Simulation summary

bare Cu(111) surface, reaction Ru(tmm)(CO)3 → Ru(tmm)(CO)2* + CO* (Ru(tmm)(CO)3 = tricarbonyl(trimethylenemethane)ruthenium) at a full inhibitor layer of methanethiol (bound by MeSH → CH3S* + ½ H2; 6.1 per nm²), less one molecule per cell,, 1.48 nm² slab cell, gas phase at 10 Pa by transition-state theory on optB88-vdW//r2SCAN+rVV10 (remark: not checked against measurements; a spectator ligand has slipped on or left its metal; an unconfirmed saddle; the inhibitors move aside, over an unknown barrier; the top may be a constrained point on the way into the layer; with estimated vibrations) -> log10(k/s⁻¹) from the adsorbed state at 250 °C -7.5
a-SiO2 slab with 4.1 surface OH per nm², reaction O-[C3H9Si]* + AlH3(NMe3) → O-AlH2(NMe3)* + [C3H9Si]H (AlH3(NMe3) = trihydrido(trimethylamine)aluminium) at a full inhibitor layer of (dimethylamino)trimethylsilane (bound by SiMe3(NMe2) + H* → SiC3H9* + C2H7N; 2.8 per nm²), less one molecule per cell,, 1.45 nm² slab cell, gas phase at 10 Pa by transition-state theory on ωB97M-V//r2SCAN+rVV10 (remark: not checked against measurements; from a constrained structure, not a true saddle; one patch of a glass that a learned potential made; the slab has a lower form; with estimated vibrations) -> log10(k/s⁻¹) from the adsorbed state at 250 °C 2.0
hydroxylated (-111) surface of monoclinic ZrO2, with 4.5 bridging OH groups per nm², reaction O-H* + MoO2(acac)2 → O-MoO(OH)(acac)2* (MoO2(acac)2 = bis(acetylacetonato)dioxomolybdenum), 1.33 nm² slab cell, gas phase at 10 Pa by transition-state theory on HSE06-D3(BJ)//r2SCAN+rVV10 (remark: r2SCAN+rVV10 missed its lab check on sticking probabilities; crowded by its periodic images; includes a rearrangement of the surface; with estimated vibrations) -> log10(k/s⁻¹) from the adsorbed state at 250 °C -1.3
O-precovered Mo(110) (θ = 0.5 ML, threefold hollows, 2×1 structure), reaction [C4H9S]* + Ru(tmm)(CO)3 → [C4H9S]Ru(tmm)(CO)2* + CO (Ru(tmm)(CO)3 = tricarbonyl(trimethylenemethane)ruthenium) at a full inhibitor layer of butanethiol (bound by BuSH → C4H9S* + ½ H2; 5.0 per nm²), 1.82 nm² slab cell, gas phase at 10 Pa by transition-state theory on rev-vdW-DF2//r2SCAN+rVV10 (remark: not checked against measurements; from a constrained structure, not a true saddle; with estimated vibrations) -> log10(k/s⁻¹) from the adsorbed state at 250 °C -20.3
clean CoSi2(111) surface with Si-Co-Si trilayer termination, reaction [C6H6N]* + Ru(tmm)(CO)3 → [C6H6N]Ru(tmm)(CO)2* + CO (Ru(tmm)(CO)3 = tricarbonyl(trimethylenemethane)ruthenium) at a full inhibitor layer of aniline (bound by aniline → C6H6N* + H*; 3.6 per nm²), 1.10 nm² slab cell, gas phase at 10 Pa by transition-state theory on rev-vdW-DF2//r2SCAN+rVV10 (remark: not checked against measurements; from a constrained structure, not a true saddle; with estimated vibrations) -> log10(k/s⁻¹) from the adsorbed state at 250 °C -40.1
a-HfO2 slab with 6.7 surface OH per nm², reaction [C6H5N]H* + Y(MeCp)3 → [C6H5N]Y(MeCp)2* + MeCpH (Y(MeCp)3 = tris(methylcyclopentadienyl)yttrium) at a full inhibitor layer of aniline (bound by aniline + OH* → C6H6N* + H2O; 4.2 per nm²), 1.19 nm² slab cell, gas phase at 10 Pa by transition-state theory on ωB97M-V//r2SCAN+rVV10 (remark: not checked against measurements; from a constrained structure, not a true saddle; one patch of a glass that a learned potential made; with estimated vibrations) -> log10(k/s⁻¹) from the adsorbed state at 250 °C -23.8
bare Rh(111) surface, reaction [C6H5N]H* + Ru(EtCp)2 → [C6H5N]Ru(EtCp)* + EtCpH (Ru(EtCp)2 = bis(ethylcyclopentadienyl)ruthenium) at a full inhibitor layer of aniline (bound by aniline → C6H6N* + ½ H2; 3.0 per nm²), 0.99 nm² slab cell, gas phase at 10 Pa by transition-state theory on rev-vdW-DF2//r2SCAN+rVV10 (remark: not checked against measurements; crowded by its periodic images; its electronic state is in doubt; r2SCAN+rVV10's magnetism here may be an artefact; with estimated vibrations) -> log10(k/s⁻¹) from the adsorbed state at 250 °C -9.7
bare W-terminated WC(0001), reaction Hf(NEtMe)4 → Hf(NEtMe)3* + NEtMe* (Hf(NEtMe)4 = tetrakis(ethylmethylamido)hafnium), 0.88 nm² slab cell, gas phase at 10 Pa by transition-state theory on optB88-vdW//r2SCAN+rVV10 (remark: r2SCAN+rVV10 missed its lab check on sticking probabilities; a lower, reacted state exists; crowded by its periodic images; with estimated vibrations) -> log10(k/s⁻¹) from the adsorbed state at 250 °C 4.5
a-Al2O3 slab with 7.2 surface OH per nm², reaction MoCl5 → MoCl4* + Cl* at a full inhibitor layer of benzoic acid (bound by PhCOOH + OH* → C7H5O2* + H2O; 4.5 per nm²), 1.11 nm² slab cell, gas phase at 10 Pa by transition-state theory on optB88-vdW//r2SCAN+rVV10 (remark: not checked against measurements; from a constrained structure, not a true saddle; one patch of a glass that a learned potential made; the slab has a lower form; with estimated vibrations) -> log10(k/s⁻¹) from the adsorbed state at 400 °C -26.6
pristine TiN(100), reaction [C6H6N]* + Cu(dmap)2 → dmap* + [C6H6N]Cu(dmap) (Cu(dmap)2 = bis(1-dimethylamino-2-propoxo)copper) at a full inhibitor layer of aniline (bound by aniline → C6H6N* + ½ H2; 4.5 per nm²), 1.78 nm² slab cell, gas phase at 10 Pa by transition-state theory on optB88-vdW//r2SCAN+rVV10 (remark: not checked against measurements; from a constrained structure, not a true saddle; its electronic state is in doubt; with estimated vibrations) -> log10(k/s⁻¹) from the adsorbed state at 250 °C -39.1
amorphous WO3 with 4.1 OH per nm² (a model of tungsten's native oxide), reaction MoCl5 → MoCl4* + Cl* at a full inhibitor layer of ethanol (bound by EtOH + OH* → C2H5O* + H2O; 3.4 per nm²), 1.46 nm² cell, gas at 10 Pa by transition-state theory on optB88-vdW//r2SCAN+rVV10 (remark: not checked against measurements; one patch of a glass that a learned potential made; with estimated vibrations) -> log10(k/s⁻¹) from the adsorbed state at 400 °C 11.4
bare W(110) surface, reaction [C4H9S]* + Zr(NMe2)4 → NMe2* + [C4H9S]Zr(NMe2)3 (Zr(NMe2)4 = tetrakis(dimethylamido)zirconium) at a full inhibitor layer of butanethiol (bound by BuSH → C4H9S* + ½ H2; 6.1 per nm²), less one molecule per cell,, 1.48 nm² slab cell, gas phase at 10 Pa by transition-state theory on optB88-vdW//r2SCAN+rVV10 (remark: not checked against measurements; from a constrained structure, not a true saddle; the reference layer relaxed to a lower form; with estimated vibrations) -> log10(k/s⁻¹) from the adsorbed state at 250 °C -44.3
bare Ru(0001) surface, reaction [C8H17S]* + Ru(tmm)(CO)3 → [C8H17S]Ru(tmm)(CO)2* + CO (Ru(tmm)(CO)3 = tricarbonyl(trimethylenemethane)ruthenium) at a full inhibitor layer of 1-octanethiol (bound by OctSH → C8H17S* + ½ H2; 5.7 per nm²), less one molecule per cell,, 1.57 nm² slab cell, gas phase at 10 Pa by transition-state theory on rev-vdW-DF2//r2SCAN+rVV10 (remark: not checked against measurements; from a constrained structure, not a true saddle; the reference layer relaxed to a lower form; the top may be a constrained point on the way into the layer; with estimated vibrations) -> log10(k/s⁻¹) from the adsorbed state at 250 °C -1.4
amorphous Si3N4 with 4.3 NH2 and 4.3 NH per nm², carrying the product of RuCpEt(CO)2 → RuC9H10O2* (with new covalent bonds), reaction Ru(C5H5)Et(CO)2* + H2 → RuH(C5H5)(CO)2* + C2H6, 1.16 nm² slab cell, gas phase at 10 Pa by transition-state theory on HSE06-D3(BJ)//r2SCAN+rVV10 (remark: not checked against measurements; a higher saddle may lie on the way; an approximate top, which may be no true saddle; its edge-sharing tetrahedra may be unusually reactive; one patch of a glass that a learned potential made; the adsorbed and transition states count from slightly different forms of the surface; the reference surface relaxed to a lower form; the slab has a lower form; with estimated vibrations) -> log10(k/s⁻¹) from the adsorbed state at 250 °C -7.5
OH-covered Cu2O(100) (5.6 bridging OH per nm²), a model for native Cu oxide, reaction O-[C4H12NSi]* + HfCl4 → O-HfCl3* + [C4H12NSi]Cl at a full inhibitor layer of bis(dimethylamino)dimethylsilane (bound by SiMe2(NMe2)2 + H* → SiC4H12N* + C2H7N; 1.4 per nm²), less one molecule per cell,, 1.43 nm² slab cell, gas phase at 10 Pa by transition-state theory on HSE06-D3(BJ)//r2SCAN+rVV10 (remark: not checked against measurements; with estimated vibrations) -> log10(k/s⁻¹) from the adsorbed state at 250 °C -8.5
Ge(100)-2×1:H, with a single H on every dimer atom, reaction Ge-H* + SiCl4 → Ge-SiCl3* + HCl, 1.28 nm² slab cell, gas phase at 10 Pa by transition-state theory on optB88-vdW//r2SCAN+rVV10 (remark: r2SCAN+rVV10 missed its lab check on sticking probabilities; with estimated vibrations) -> log10(k/s⁻¹) from the adsorbed state at 250 °C -2.7